First-principles data

amorphous HfO2 with 6.7 OH per nm², B2H6 adsorbed, 1.19 nm² cell by transition-state theory on r²SCAN+rVV10 (remark: not checked against measurements; one patch of a glass that a learned potential made) -> Arrhenius activation energy of molecular desorption (250 °C) 0.46 eV, log10 of the prefactor of molecular desorption in s⁻¹ (250 °C) 15.3, log10 of the rate constant of molecular desorption in s⁻¹ (150 °C) 9.8, log10 of the rate constant of molecular desorption in s⁻¹ (250 °C) 10.8, log10 of the rate constant of molecular desorption in s⁻¹ (350 °C) 11.5, log10 of the rate constant of molecular desorption in s⁻¹ (450 °C) 12.0
bare Ru(0001) surface, tricarbonyl(trimethylenemethane)ruthenium adsorbed on a full inhibitor layer of (dimethylamino)dimethyl(3,3,3-trifluoropropyl)silane (bound by SiMe2(C2H4CF3)(NMe2) → SiC7H15NF3* + ½ H2; 1.9 per nm²), less one molecule per cell,, slab cell with a surface area of 1.57 nm² by transition-state theory on r²SCAN+rVV10 (remark: not checked against measurements; with estimated vibrations) -> Arrhenius activation energy of molecular desorption (250 °C) 1.30 eV, log10 of the prefactor of molecular desorption in s⁻¹ (250 °C) 18.2, log10 of the rate constant of molecular desorption in s⁻¹ (150 °C) 2.7, log10 of the rate constant of molecular desorption in s⁻¹ (250 °C) 5.7, log10 of the rate constant of molecular desorption in s⁻¹ (350 °C) 7.7